Calculated properties

| compound | symmetry | system | observed | functional | remark | average electron effective mass [m_e] |
|---|---|---|---|---|---|---|
| Ga₂InN₃ | #119 | - | - | DFT-PBEsol | - | 0.09 |
| K₂PdC₂ | #164 | uniaxial strain ε = +0.5% along [0001] | - | DFT-PBEsol | - | 0.37 |
| rutile GeO₂ | - | - | - | DFT-PBEsol | - | 0.23 |
| rutile SnO₂ | - | -1.5% equibiaxial strain in (001) | unstrained SnO2 (P42/mnm): electron mass 0.3 m_e (density-of-states) | revPBE+D3(BJ) | - | 0.14 |
| BaSb2O6 | P-31m | - | - | DFT (LDA) | - | 0.42 |
| α-GeTe | - | -1% equibiaxial strain in (0001) | - | DFT-r2SCAN | - | 0.19 |
| Zn2STe | P-4m2 | +3.6% biaxial strain in the (001) plane | - | DFT (LDA) | - | 0.11 |
| β-cristobalite SiO₂ | #122 | +1% equibiaxial strain in (001) | SiO2 (amorphous): electron mass 0.5 m_e (film, tunnelling effective mass, thermally grown thin oxide, Fowler-Nordheim tunnelling) | DFT (LDA) | - | 0.56 |
| ScInSi₂O₇ | #5 | - | - | DFT (LDA) | - | 0.53 |
| sphalerite-type CdTe | - | uniaxial strain ε = +1.5% along [001] | unstrained CdTe (zincblende, F-43m): electron mass 0.1 m_e (300 K) | DFT-PBE | - | 0.05 |
| NaGaTe₂ | #122 | in the CuGaTe₂ lattice | - | DFT-PBEsol | - | 0.45 |
| InScN₂ | #156 | - | - | DFT-PBEsol | - | 0.20 |
| half-Heusler VCoSn | F-43m | - | - | LDA (VWN) | - | 0.39 |
| wurtzite BP | - | under biaxial strain of +2.4% in the (112̄0) plane, other dimensions fixed | unstrained BP (zincblende, F-43m): electron mass 0.67 m_e (300 K) | DFT-PBE | doubtful | 0.36 |
| HgAl2Te4 | I-4 | - | - | DFT-PBE | - | 0.14 |
| rock-salt SrS | Fm-3m | - | - | DFT-PBE | - | 0.40 |